We ran HSEsol on neutral interstitial Y (Y_i) in Y6SbTe3S2 (C2/m) (36-atom cell) and found that its density of states within about 0.4 eV of the Fermi level is 0.373 states/eV per atom.
We ran DFT-r2SCAN on the (11-20) surface of Ti4C2SbP (P-6m2) (7.9 Å film) and found that its density of states within about 0.2 eV of the Fermi level is 0.425 states/eV per atom.
When Cd2Zn2RhY (Imm2) is calculated with DFT-r2SCAN, the energy of formation is -0.34 eV/atom.
When a neutral Al-on-Nb antisite (Al_Nb) in NbAlO4 (F-43m) (24-atom cell) is calculated with HLE16, the net spin moment of the cell is 2 μB and the largest spin moment on one atom is 0.428 μB.
We ran DFT (LDA) on the (110) surface of AgAu3Sn (C2/c) (9.1 Å film) and found that its work function is 4.94 eV.
When the (10-11) facet of 2H-Si (7.3 Å film, hydrogen-capped) is calculated with DFT-HSE06, the distance between the film's outermost nuclei other than H is 6.431 Å and the shortest distance between two atoms other than H is 2.319 Å.
We ran r²SCAN+D3(BJ) on a neutral In-on-Ga antisite (In_Ga) (site 2 of 3) in Ga3In3Se5Te (P3m1) (48-atom cell, from the pure elements) and found that its defect formation energy is -0.03 eV.
When YLuO4 (Cm) is calculated with DFT-PBEsol, the shear modulus (Hill average) is 67.88 GPa, the Young's modulus (Hill average) is 178.9 GPa, the Poisson's ratio (Hill average) is 0.318, the longitudinal speed of sound in a polycrystal is 5.869 km/s and the transverse speed of sound in a polycrystal is 3.033 km/s.